DFT results

r2SCAN+rVV10 run on Th3As4 (R-3m) finished: elongation of the Wulff shape = 1, flatness of the Wulff construction = 1.49, largest {hkl} Wulff area fraction = 52 %, area-averaged γ of the equilibrium crystal shape (ECS) = 0.82 J m⁻², 5 nm particle formation energy = -1.081 eV per atom, Wadell sphericity of the Wulff polyhedron = 0.88
HSE06 hybrid DFT run on La4Si3O12 (I-43d) finished: calculated minimum direct energy gap = 6.44 eV
HSE06 hybrid DFT run on K2AgVSe4 (Fddd) finished: calculated energy gap = 1.92 eV
r2SCAN+rVV10 run on Rb2Li2HfTe4 (C222), interstitial Cu (remark: with one Li atom pushed out of its site) finished: partial atomic volume of a single added Cu atom = -20.3 Å³
r2SCAN+rVV10 run on Rb4Y2CdHfO8 (C2/m) finished: net magnetization = 0.00 μB per atom
r2SCAN meta-GGA run on low-temperature phase MnBi (P63/mmc), (11-22) surface finished: work function φ = 4.19 eV
rev-vdW-DF2 run on K2Y2S3 (R-3m) finished: density = 2.95 g/cc, energy relative to competing phases = 26 meV per atom, D(E_F) = 0.31 per eV per atom
r2SCAN+rVV10 run on In2VO4(AsO4) (Amm2) finished: density = 5.10 g/cc, energy relative to competing phases = 16 meV per atom, cohesive energy = 4.98 eV per atom
r2SCAN meta-GGA run on HoScB4 (P6/mmm), (11-23) surface finished: γ_surf = 2.41 J m⁻²
HSE06 hybrid DFT run on CsKSiAs2 (C2/m) finished: calculated energy gap = 1.59 eV
HSE06 hybrid DFT run on KScO2 (P6_3/mmc) finished: ΔE_f = -2.86 eV per atom
r2SCAN meta-GGA run on LaBiMgTiO6 (R3) finished: bulk elastic modulus = 115 GPa
r2SCAN meta-GGA run on TiSbTe (P4/nmm), (111) surface finished: work function φ = 4.25 eV
r2SCAN meta-GGA run on Hf3Os2Au2 (P4/mmm) (remark: the magnetic order is undecided) finished: net magnetization = 0.02 μB per atom
r2SCAN meta-GGA run on TlGa15As16 (I-43m) finished: ΔE_f = -0.41 eV per atom
r2SCAN meta-GGA run on osmium disilicide (C2/m) finished: net magnetization = 0.00 μB per atom